First-principles data

formula & space group & system & theory & remark & result & measured \\
\hline
orthorhombic intermetallic WFe & Cmmm, no. 65 & - & PBE & - & N(E) within ~0.4 eV of E$_F$ 0.795 states/eV per atom; maximum local spin moment 1.936 μ_B & - \\
hexagonal CuTe (copper telluride) & P6$_3$mc, no. 186 & - & PBE & - & N(E) within ~0.4 eV of E$_F$ 0.678 states/eV per atom & - \\
orthorhombic CoWP (cobalt tungsten phosphide) & Pnma, no. 62 & +2.4% equibiaxial strain in (001), other strain components zero & PBE & - & N(E) within ~0.4 eV of E$_F$ 0.648 states/eV per atom; total energy per atom referenced to zero strain 24.48 meV/atom; average in-plane stress (σ$_{xx}$ + σ$_{yy}$)/2 (tensile > 0) 12.68 GPa & - \\
ZrTa3Nb4N8 & P3m1 & at 9 GPa & PBE & - & N(E) within ~0.4 eV of E$_F$ 0.229 states/eV per atom & - \\
orthorhombic V$_2$O$_5$ (vanadium oxide) & Pmm2, no. 25 & - & PBEsol & - & N(E) within ~0.4 eV of E$_F$ 0.157 states/eV per atom & - \\
hexagonal intermetallic Y$_5$Pb$_3$ & P6$_3$/mcm, no. 193 & (10$\bar{1}$0)-plane biaxial strain: +1% & optB86b-vdW & - & N(E) within ~0.4 eV of E$_F$ 0.690 states/eV per atom & - \\
rhombohedral TaW$_6$N$_7$ (tantalum tungsten nitride) & R$\bar{3}$, no. 148 & - & vdW-DF-cx & doubtful: the average over energy may be far from the value at the Fermi level itself, and can even change the other way & N(E) within ~0.4 eV of E$_F$ 0.405 states/eV per atom & - \\
orthorhombic Ca$_2$RhO$_4$ (calcium rhodium oxide) & Cmce, no. 64 & - & r2SCAN & - & N(E) within ~0.4 eV of E$_F$ 0.380 states/eV per atom; spin polarisation near the Fermi level -60.28 %; maximum local spin moment 0.621 μ_B & - \\
trigonal Ti$_3$Ta$_5$C$_4$ (titanium tantalum carbide) & P3m1, no. 156 & - & PBE & doubtful: the average over energy may be far from the value at the Fermi level itself, and can even change the other way & N(E) within ~0.4 eV of E$_F$ 0.617 states/eV per atom & - \\
tetragonal intermetallic MnZn$_3$ & P4/mmm, no. 123 & (001)-plane biaxial strain: +0.8% & LDA & - & N(E) within ~0.4 eV of E$_F$ 0.465 states/eV per atom; maximum local spin moment 2.625 μ_B & unstrained MnZn3 (α): ordered moment 2.5 μB (for Mn, neutron diffraction) \\
Mo3ReS8 & #187 & under 1.5 GPa & rev-vdW-DF2 & - & N(E) within ~0.4 eV of E$_F$ 0.252 states/eV per atom & - \\
trigonal VSn$_4$S$_9$Se & P3m1, no. 156 & - & PBE+D3(BJ) & - & N(E) within ~0.4 eV of E$_F$ 0.188 states/eV per atom; spin polarisation near the Fermi level 77.16 %; maximum local spin moment 1.230 μ_B & - \\
monoclinic Nb$_3$WO$_8$ (niobium tungsten oxide) & P2/m, no. 10 & - & r2SCAN & - & N(E) within ~0.4 eV of E$_F$ 0.410 states/eV per atom & - \\
trigonal Nb$_3$CO$_2$ & P$\bar{3}$m1, no. 164 & keeping the Nb$_3$CN$_2$ lattice & PBEsol & - & N(E) within ~0.4 eV of E$_F$ 0.571 states/eV per atom & - \\
FePt & R-3m & spins alternating (10-11) planes & PBE & - & N(E) within ~0.4 eV of E$_F$ 1.084 states/eV per atom; maximum local spin moment 2.955 μ_B & FePt (chemically ordered): ordered moment 2.8 μB (for Fe, neutron diffraction) \\
orthorhombic ZrAs$_2$ (zirconium arsenide) & Pnma, no. 62 & - & r2SCAN & - & N(E) within ~0.4 eV of E$_F$ 0.164 states/eV per atom & - \\